DFT results

F-terminated m-HfO₂(-111) (18.3 F nm⁻²), reaction Hf(acnac)3* + F* → Hf vacancy + HfF(acnac)3(g) (acnac = 4-iminopent-2-en-2-olate) at a top Hf atom (originally bonded to 6 F; already out on the surface, 6.3 Å from its lattice site), on a reconstructed surface, cell area 1.31 nm² by rev-vdW-DF2//r2SCAN+rVV10 (remark: not checked against measurements; crowded by its periodic images; includes a rearrangement of the surface; the surface has many rebuilt forms, and lower ones may exist; the surface is metastable, as it has a lower form) -> desorption energy (E_des) of the etch product 3.14 eV
lone F adatom on free-standing phosphorene-like (puckered) monolayer GeSe by HSE (remark: such values missed their lab check) -> E(+/-) - E_VBM 0.70 eV, E_CBM - E(+/-) 1.20 eV, (+1/-1) transition level referenced to vacuum -4.41 eV
monoclinic P21/c HfO₂ co-doped with Ba (6.25%) and Nb (12.5%) on the cation sublattice, fully relaxed Hf₂₆Nb₄Ba₂O₆₄ supercell, one special quasi-random structure by LDA (remark: not checked against measurements) -> mean optical dielectric constant 5.25
acid attack by aqueous H₃O⁺ on Ge(OH)₃-OH that hydrolyzes its Ge-O bond, 3 additional explicit water molecules, 1 M etchant, associative mechanism by ωB97M-V/SMD//B3LYP-D4 (remark: this method missed its lab check; probably too high, as the hydronium must stay beside the bond) -> gas-phase electronic energy component of the Gibbs free energy of activation at 25 °C -58.3 kJ mol⁻¹, contribution of implicit solvation to the free energy of activation at 25 °C 36.7 kJ mol⁻¹, zero-point vibrational energy (ZPVE) contribution to the Gibbs energy of activation at 25 °C 8.8 kJ mol⁻¹, ΔH‡_thermal (25 °C, excl. ZPE) -5.8 kJ mol⁻¹, entropy correction (-TΔS) to the Gibbs activation energy at 25 °C 64.5 kJ mol⁻¹
h-BN (space group P63/mmc), Si on B's site, at the measured lattice, charge 0, spin 1/2, about C3v symmetry, nucleus: B with 3 N at 1.43 to 1.46 Å, 2.63 Å from the atom with the most spin, mean of 6 alike by r2SCAN on HSE06 geometries (remark: in a test radical the isotropic part was over 25% off the all-electron value) -> a_iso(¹¹B) -1.31 MHz, A_dip(¹¹B) (A∥ = A_iso + 2A_dip) -0.73 MHz
cubic Y₂O₃ (space group Ia-3, #206), Cᵢ migration, path: the lowest for long-range travel along one line, charge -2 by r²SCAN (remark: a rival form or path lies close; not checked against measurements) -> migration volume (positive if pressure raises the barrier) -2.0 Å3, biaxial strain sensitivity of the activation energy for migration, (001) plane, tension positive, signed minimum over orientations 8 meV/%, maximum ∂E_m/∂ε_biax over orientations, (001) plane, tensile strain positive 38 meV/%, min. dE_m/dε over orientations (uniaxial stress ∥ [110], tensile ε > 0) -101 meV/%, largest (most positive) strain coefficient of the migration energy among orientations, under uniaxial tension along [110] 107 meV/%
copper substituted for tantalum at the (10-12) twin boundary in WC-structured TaN, areal solute density 1/0.69 nm⁻² by r²SCAN (remark: not checked against measurements) -> segregation energy at the most stable site, relative to a substitutional site in bulk TaN (negative = favorable segregation) -1.90 eV
hydroxylated hexagonal La2O3(0001), with 10.0 OH per nm², reaction O-H* + Ta(NMe2)5 → O-Ta(NMe2)4* + HNMe2 (first ligand exchange), 1.20 nm² cell by r2SCAN+rVV10 -> Bader net atomic charge on the reacting O atom, transition state -1.33 e, Bader net atomic charge on the reacting H atom, transition state 0.55 e, Bader net atomic charge on the reacting Ta atom, transition state 2.74 e, Bader net atomic charge on the reacting N atom, transition state -1.22 e
amorphous HfO2 on amorphous InGa3Zn2O8, O atom (bonded to 3 Hf at 2.05 to 2.21 Å; 3.1 Å from the defect's centre; 3.4 Å into the amorphous HfO2 from the interface) at an O vacancy with added 2 F (charge 0; 1.4 Å into the amorphous HfO2 from the interface) in a stack by r2SCAN ΔSCF on HSE06 geometries (remark: atoms' shifts narrowly missed their lab check; one small model of the interface; includes a wider rearrangement of the stack) -> O 1s chemical shift from the average binding energy in the bulk-like region of the amorphous HfO₂ in the absence of the defect -0.47 eV
iodine-assisted abstraction CH₃CH₂OH* + I* → CH₃CH₂O* + HI* on Mo(110) precovered with 5.3 I per nm², slab cell with a surface area of 1.12 nm² by rev-vdW-DF2 (remark: the layer rearranges into a higher form than its reference, and a lower one may exist) -> O-H separation at the saddle point for the dissociating bond 2.21 angstrom, d(H–I) at the transition state for the incipient bond 1.66 angstrom, modulus of the imaginary harmonic frequency of the transition structure on a rigid slab 271 cm⁻¹, net Bader charge of the adsorbate at the transition state -0.62 e, zero-point energy correction to the forward activation energy -0.15 eV
α-Al₂O₃ (space group R-3c, #167), Ruᵢ, q = 0, S = 1, approximate S₆ symmetry by DD-PBE0 on HSE06 geometries (remark: the ground state is unsure) -> spin population summed over all Al atoms -0.02 electrons, spin population summed over all O atoms 0.40 electrons, spin population summed over all Ru atoms 1.62 electrons
reaction Rh(CH2CHCHCH2)(Cp)* + H* → Rh(CH2CHCHCH2)* + CpH* on Rh(111) precovered with 12.7 H per nm², slab cell with a surface area of 1.57 nm² by optB88-vdW//rev-vdW-DF2 (remark: the same calculation in rev-vdW-DF2 missed its lab check on clean surfaces' barriers; the clean surface's value is doubtful; the barrier may be too low, as DFT didn't follow the whole path; the clean surface's cell may differ in width) -> change in transition-state energy from the clean surface, with both energies relative to the gas 0.23 eV